{"compound": "the gas-phase dissociative ionization e⁻ + FeBr(CO)3 → Fe(CO)3⁺ + Br + 2 e⁻", "method": "ωB97M-V//ωB97X-D3(BJ)", "remark": "not checked against measurements; far from the other functionals; a ground state's spin is unsure", "thermochemical threshold at 0 K [eV]": 9.69}
{"compound": "CH2C/Rh(111)", "method": "rev-vdW-DF2", "remark": "this method missed its lab check", "formation energy with CH4(g) and H2(g) as reference states [eV]": 1.59}
{"compound": "S at the coincidence interface of Cu(111) with β-Si3N4(0001)", "system": "one solute atom per 0.50 nm², matched at 9:1 surface cells, rotated by 0°, Si3N4 strained by -0.3% and -0.3%", "method": "r²SCAN", "remark": "this method missed its lab check; an idealized interface, with no sites tried inside the Si3N4; the conductor would break within itself first; the fracture surfaces are metastable; includes a transfer of charge that parted faces wouldn't have", "Rice-Wang strengthening energy per solute atom (positive = strengthening, negative = embrittling), solute remaining on the Si3N4 surface [eV]": -0.42, "segregation-induced change in W_sep per unit area (solute staying on the Si3N4 fracture surface) [J/m2]": -0.14}
{"compound": "HfZrO4", "space_group": "Pc", "system": "interstitial N, polar orthorhombic phase, Hf and Zr in alternate (001) planes, charge +2, spin 1/2, about C1 symmetry, nucleus: Zr with 6 O at 2.06 to 2.25 Å and 1 N at 2.16 Å, 2.16 Å from the atom with the most spin", "method": "PBEsol on HSE06 geometries", "remark": "the isotropic part lacks core polarization", "b(⁹¹Zr) (axial hf coupling, A∥ = a + 2b) [MHz]": -0.67}
{"compound": "tBuCOOH adsorbed on bare Cu2O(111)", "system": "molecular adsorbate, areal density 0.81 nm⁻²", "method": "ωB97M-V//r²SCAN+rVV10", "adsorption energy (negative if bound) [eV]": -1.88}
{"compound": "cleavage of the In–O bond by aqueous HF2⁻ in the In(OH)F(H2O)-OIn(OH)2(H2O) cluster model of In2O3", "system": "extra explicit waters: 3, etchant: 1 M, path: new group binds to the metal first", "method": "PBE0-D3(BJ)/SMD//B3LYP-D4", "remark": "this method missed its lab check; includes the metal's uptake of water; the metal may hold too few waters; forms with a further bridge, which can be much lower, were left out", "G(reactant complex) − G(separated reactants) at 25 °C [kJ/mol]": -57.1, "G_rel of the first TS (In-F forming, In-O breaking) at 25 °C, referenced to the free reactants [kJ/mol]": -14.2, "Gibbs free energy change from the separated reactants to the bond-intact intermediate bearing a new non-water ligand on the metal center at 25 °C [kJ/mol]": -70.6, "free energy of the product complex with respect to the isolated reactants at 25 °C [kJ/mol]": -38.6}
{"compound": "added Al atom in a-AlN", "system": "charge state +3, EF at midgap, averaged over the lowest-energy site of each cell", "method": "HSE06 on r²SCAN geometries", "remark": "not checked against measurements; a learned potential made the glass", "E_sol vs. isolated Al atom [eV]": -3.96}
{"compound": "(101) surface of α-cristobalite SiO2 with 4.9 Q³ silanols/nm²", "system": "band of the bend of OH bonded to Hf (2 modes per cell) at the reacting site after the step Hf-O-H* + SiH3(NiPr2) → Hf-O-SiH3* + HNiPr2 (earlier: HfCl4 binds at O-H and loses Cl as HCl, then H2O replaces the grafted group's Cl with OH, releasing HCl (three times)), 1.6 nm² surface cell", "method": "rev-vdW-DF2", "remark": "such values missed their lab check in r2SCAN+rVV10; the product may have lower forms; less sure, as it couples to atoms that were held", "harmonic band position averaged over modes with intensities as weights [cm⁻¹]": 629}
{"compound": "vacant O site near the amorphous SiO2/monolayer MoS2 interface", "system": "2.5 Å into the amorphous SiO2 from interface 1, total charge 0, reaction: Si-Si + H2 → Si-H + H-Si", "method": "r²SCAN+rVV10", "remark": "one path at one site in one model; not checked against measurements", "forward energy barrier [eV]": 1.88, "reverse barrier [eV]": 3.45, "energy of the final state relative to the initial state [eV]": -1.57}
{"compound": "the gas-phase ion-pair formation e⁻ + iPr-amd → (CH3)2CHNC(CH3)NC(CH3)2⁺ + H⁻ + e⁻", "system": "parent molecule: the neutral radical of the N,N'-diisopropylacetamidinato ligand", "method": "PBE0-D3(BJ)//ωB97X-D3(BJ)", "remark": "not checked against measurements", "thermochemical threshold at 0 K [eV]": 8.38}
{"compound": "a shorted capacitor of wurtzite GaN (0001) between Ta(110) electrodes", "system": "8 cation planes thick, bcc Ta strained to fit the film, single domain, planes counted from the interface that the polarization points away from", "method": "r²SCAN+rVV10", "remark": "not checked against measurements; an interface reacted", "cation–anion polar displacement along the film normal in cation plane 1 [Å]": 1.66, "cation–anion polar displacement along the film normal in cation plane 2 [Å]": 0.65, "cation–anion polar displacement along the film normal in cation plane 3 [Å]": 0.65, "cation–anion polar displacement along the film normal in cation plane 4 [Å]": 0.66, "cation–anion polar displacement along the film normal in cation plane 5 [Å]": 0.66, "cation–anion polar displacement along the film normal in cation plane 6 [Å]": 0.66}
{"compound": "amorphous InGaZnO4 (cooled at 270 K/ps)", "system": "O atom (bonded to 1 In, 1 Ga and 1 Zn; 3.31 Å from the defect) at an O vacancy (charge 0; the missing O was bonded to 2 In, 1 Ga and 1 Zn; nearest metals Ga at 1.5 Å, Zn at 2.2 Å, In at 2.3 Å, In at 2.8 Å and Ga at 3.3 Å)", "method": "r²SCAN", "remark": "such values missed their lab check; a learned potential made the glass", "C_Q(¹⁷O) [MHz]": 4.62, "η (EFG)": 0.45}
{"compound": "gas-phase dissociative electron attachment e⁻ + mmp → CH3OCH2C(O)CH3⁻ + CH3", "system": "parent molecule: 1-methoxy-2-methyl-2-propoxyl radical", "method": "r²SCAN-D4//ωB97X-D3(BJ)", "remark": "not checked against measurements", "thermochemical threshold at 0 K [eV]": 0.69}
{"compound": "the reaction N2* → 2 N* on Ru/Si-terminated CsCl-type RuSi(110)", "method": "rev-vdW-DF2", "remark": "a much lower path may exist", "N–N separation in the transition state of the bond undergoing scission [Å]": 1.84, "abs(ν_imag) at the TS, rigid slab [cm⁻¹]": 499, "Q_ads^TS (Bader, net) [e]": -2.22, "ZPE correction to Ea,fwd [eV]": -0.06}
{"compound": "crystalline silicon (Fd-3m) with 3.9×10²⁰ cm⁻³ of tellurium impurities occupying 0.781% of the lattice sites", "system": "periodically doped with neutral impurities, r2SCAN cell parameters from before doping, excluding SOC", "method": "r²SCAN", "remark": "not checked against measurements", "energy of the lowest split conduction-band-edge level in the doped crystal relative to the undoped edge [eV]": -0.109, "lowest-sublevel spectral weight of the split conduction band minimum (CBM) [%]": 85, "doping-induced shift of the second-lowest level of the split conduction band edge [eV]": 0.315, "spectral weight of the second-lowest CBM-derived level [%]": 9}
{"compound": "gas-phase dissociation SiMe3(OCH2CF3)⁺ → SiMe3 + OCH2CF3⁺ (rearranged)", "method": "ωB97M-V//ωB97X-D3(BJ)", "remark": "not checked against measurements", "dissociation energy D_0 [eV]": 3.59}
{"compound": "H-passivated Si(100)-(2×1), each dimer atom bonded to one H", "system": "reaction Si-H* + SiMe3(NEt2) → Si-SiMe3* + HNEt2 (ligand exchange on a hydrogen-ended surface), 1.18 nm² supercell", "method": "RPBE//r²SCAN+rVV10", "remark": "not checked against measurements", "adsorption energy prior to reaction, negative for binding [eV]": 0.44, "energy of reaction between isolated reactants and isolated products [eV]": 0.23, "E_rxn with the gaseous product still adsorbed, relative to the separated reactants [eV]": 0.47, "energy of desorption of the gaseous product [eV]": -0.25}
{"compound": "tetragonal (P42/nmc) ZrO2:Be with Be at a cation-site fraction of 6.25% and compensating V_O at an O-site fraction of 3.12%", "system": "unstressed, disorder represented by a single Zr30Be2O62 quasirandom cell", "method": "r²SCAN+rVV10", "Bader charge of Be (average) [e]": 1.77, "Bader charge of Zr (average) [e]": 2.69, "Bader charge of O (average) [e]": -1.36}
{"compound": "*SiBrN(CH3)2 → *SiN(CH3)2 + *Br on TaSi2(10-12) (Si-terminated)", "method": "rev-vdW-DF2", "remark": "this method missed its lab check", "activation energy (Ea) relative to the adsorbed reactant state [eV]": 0.60}
{"compound": "p(2×2)-O/Ir(111) (0.25 ML, fcc hollow)", "system": "intact adsorbed AsH3, surface coverage 0.98 nm⁻²", "method": "r²SCAN on r²SCAN+rVV10 geometries", "work function with the adsorbate present [eV]": 4.88}
{"compound": "4H-CSi", "system": "Pd dopant on a Si site (Pd_Si), at the h site of Si, total magnetic moment 0 μ_B for q = +2 and 1 μ_B for q = +1", "method": "HSE", "remark": "such energies were too low in their lab check", "vertical emission energy for recombination of a conduction band electron with the defect in charge state +2 [eV]": 2.50, "E_abs for electron photoemission to the conduction band from q = +1 (vertical) [eV]": 3.06, "vertical emission energy for radiative capture of a hole by the defect in charge state +1 [eV]": 0.08, "vertical optical transition energy for hole ionization at q = +2 [eV]": 0.64}
{"compound": "wet-etch step in which aqueous HF2⁻ breaks the Ge-Si bond of Ge(OSiH3)(SiH3)2-SiH3 (cluster model for SiGe with native oxide on top)", "system": "3 extra explicit H2O, [etchant] = 1 M, associative pathway", "method": "ωB97M-V/SMD//B3LYP-D4", "remark": "this method missed its lab check", "G(reactant complex) − G(separated reactants) at 25 °C [kJ/mol]": 29.4, "G(TS1) − ΣG(isolated reactants) at 25 °C (Ge–F bond formation and 2 H transfers) [kJ/mol]": 37.5, "ΔG of the adduct intermediate with respect to the separate reactants at 25 °C [kJ/mol]": 34.5, "Gibbs energy of the second transition state relative to the separated reactants (Ge-F forms, Ge-Si breaks and 2 H transfers, 25 °C) [kJ/mol]": 145.5, "free energy of the product complex with respect to the isolated reactants at 25 °C [kJ/mol]": -15.1}
{"compound": "one HCl molecule on free-standing monolayer h-BN with a six-atom hole (one ring) whose 6 rim atoms each carry one H", "method": "transition-state theory on HSE06-D3(BJ) on r²SCAN+rVV10 geometries", "remark": "not checked against measurements; rough, by a factor of ten or more; no tunnelling", "log10 k (through-sheet barrier-crossing rate k in s⁻¹ per opening, from gas at 1 bar, 25 °C)": -28.6, "log10 k (through-sheet barrier-crossing rate k in s⁻¹ per opening, from gas at 1 bar, 400 °C)": -9.9}
{"compound": "TaN", "space_group": "P-6m2", "system": "Cu migration by the vacancy mechanism, on N's site, paired with a vacancy of N", "method": "PBEsol on r²SCAN geometries", "remark": "not checked against measurements; activation energies built on it missed their lab check", "migration barrier within the (001) plane [eV]": 2.99, "upper bound on the 3D migration barrier [eV]": 5.70, "highest transition-state energy among the impurity hops, referenced to the ground-state impurity–vacancy complex [eV]": 0.71}